First-principles data

According to DFT-HSE06, GaCl (space group C2/m) has a calculated band-gap energy of 1.26 eV.

According to DFT-r2SCAN, Rh5RuNi2 (space group I4/mmm) has a plasma frequency of 6.91 eV, a square root of the mean-square Fermi velocity of 5.26 ×10⁵ m/s, a resistivity–mean free path product (ρλ) of 5.76 ×10⁻¹⁶ Ω m², a ħω_p,min of 6.88 eV, an ωp,max of 6.93 eV and a product of resistivity and electron mean free path along the most favourable axis of 5.70 ×10⁻¹⁶ Ω m².

At the r²SCAN+rVV10 level, Cs4Rb3NaBr8 (space group R-3m) shows an average Bader volume of Cs of 40.4 Å³, an average Bader volume of Rb of 29.2 Å³, an average Bader volume of Na of 11.7 Å³ and an average Bader volume of Br of 48.5 Å³.

At the DFT-r2SCAN level, Sr3O6P (space group Cmc21) shows a net magnetic moment μ of 0.00 Bohr magnetons per atom.

At the r²SCAN+rVV10 level, C11H11BrO2S (space group P-1) shows an electron DOS mass mde of 5.4 m₀, a conduction band effective density of states Nc at 300 K of 3.1e+20 cm⁻³, a gap to the next-higher conduction band of 0.12 eV, a hole effective mass of 3.2 m₀, a hole DOS effective mass of 3.3 m₀ and an effective valence band density of states (300 K) of 1.5e+20 cm⁻³.

According to DFT-r2SCAN, marrite (PbAgAsS3) has a modulus of elasticity in shear of 11.7 GPa, a Young modulus of 31.4 GPa, a Poisson's ratio ν of 0.34, a density ρ of 5.69 g/cm^3, a bulk modulus of 30.7 GPa and an elastic anisotropy (universal index) of 1.1. Measurements on PbAgAsS3 (P21/c) find a density of 5.822 g/cm³ (marrite, X-ray density).

According to r²SCAN+rVV10, MoCrSe4 (space group P-6m2) has a largest local spin moment inside an integration sphere of 2.18 μ_B.

At the r²SCAN+rVV10 level, Au3SbS3 (space group P21/c) shows an E_form of -0.11 eV atom⁻¹.

According to DFT-r2SCAN, Zn5AuZr4 (space group C2/m) has an E_form of -0.33 eV atom⁻¹.

According to DFT-r2SCAN, CaNiPd2Ga4 (space group R-3m) has a bulk modulus of 88 GPa.

According to DFT-r2SCAN, Co2TaTi (space group P4/mmm) has an E_form of -0.30 eV atom⁻¹.

According to DFT-r2SCAN, HfTi2PdN (space group P4/mmm) has a real permittivity ε′ at 633 nm of 2.3 and an absorptive part ε2 of the complex permittivity for 633 nm light of 18.

According to DFT-r2SCAN, GaPt4Sc2Ge (space group Amm2) has a bulk resistivity times mean free path along the axis where the product is largest of 41.6 ×10⁻¹⁶ Ω m².

At the r²SCAN+rVV10 level, Bi7Sn2In12 (space group P-6) shows an In 5s PDOS at EF (states/eV/In atom) of 0.10, an In 5p PDOS at EF (states/eV/In atom) of 0.30, a Sn 5s PDOS at EF (states/eV/Sn atom) of 0.10, a Sn 5p PDOS at EF (states/eV/Sn atom) of 0.30, a Bi 6s PDOS at EF (states/eV/Bi atom) of 0.034 and a Bi 6p PDOS at EF (states/eV/Bi atom) of 0.47.

According to DFT-r2SCAN, Ga6RhBa (space group P4/mmm) has a mean atoms-in-molecules (AIM) charge on Ba of 1.16 e, a mean atoms-in-molecules (AIM) charge on Rh of -1.01 e and a mean atoms-in-molecules (AIM) charge on Ga of -0.03 e.

At the r²SCAN+U+rVV10 level, UMnLi2Cl8 (space group P2/m) shows a spacing between the uppermost valence band and the next one of like spin of 0.06 eV.